First-principles data

ωB97M-V/SMD//B3LYP-D4 gives the aqueous cleavage of the Mo-N bond of MoO2(OH)-NHMoO2OH (a cluster model of the oxidised surface of a nitride of Mo) by H3PO4 (3 further explicit waters, etchant at 1 mol/L, a path on which the metal first binds the new group) (remark: this method missed its lab check; the change with temperature is unreliable; rough, as its top isn't a saddle; the metal has fewer neighbors than in many solids, so may react far more easily than its film; the metal may hold too few waters; ωB97M-V's barriers on metals are below measured ones; forms with a further bridge, which can be much lower, were left out) a Gibbs energy barrier at 80 °C (largest rise from the reactants or any minimum reached first) of 20.1 kJ/mol, a log10 of the Eyring rate per bond in s⁻¹ (80 °C, 1 mol/L of etchant) of 9.9, a Gibbs energy barrier at 160 °C (largest rise from the reactants or any minimum reached first) of 34.1 kJ/mol and a log10 of the Eyring rate per bond in s⁻¹ (160 °C, 1 mol/L of etchant) of 8.8.